compound; symmetry; theory; average volume per atom [Å^3/atom]
CdClO₂Sb; P2₁/m, no. 11; r²SCAN; 18